Computed values

HfZr3O8 (P-4m2, tetragonal) by GGA-PBE → volume 11.4 Å^3/atom
SbIn (Pm-3m, cubic), constrained to the RhIn lattice by rev-vdW-DF2 → N(E) within ~0.2 eV of EF 0.397 states/eV per atom, ⟨vF⟩ 16.33 10⁵ m/s
Re2V2S7Se (Pm, monoclinic) by PBE+D3(BJ) → volume 16.7 Å^3/atom
beta-PbO2, uniaxial [001] strain of -3% by GGA-PBE → unit-cell edge length a 5.154 Å, c lattice constant 3.340 Å, calculated density 8.952 g/cm3, mean nearest-neighbour (NN) spacing 2.181 Å, d_min(O–first shell) 2.181 Å, maximum first-shell O–neighbour separation r_max 2.242 Å [experimental value: unstrained PbO2 (plattnerite (tetragonal), P42/mnm): density = 9.4 g/cm³; unstrained PbO2 (rutile, P42/mnm): a = 4.955, c = 3.383 Å (powder, neutron diffraction)]
WSiC2 (R3m) by PW91 → volume 11.8 Å^3/atom
W6ZnSiSe6 (P-6, hexagonal), +2.25% strain along the [0001] axis, no transverse cell relaxation by GGA-PBE → mean nearest-neighbour (NN) spacing 2.664 Å, d_min(W–first shell) 2.590 Å, maximum first-shell W–neighbour separation r_max 2.825 Å
Ca3CTe (Pm-3m, cubic) by PET-MAD-S 1.6 (machine-learned potential) (remark: without LO-TO splitting) → highest phonon wavenumber at q = 0 (without LO–TO splitting) 363 cm⁻¹
K4NaCl5 (C2/m) by GGA-PBE → conduction-band effective mass 0.45 m0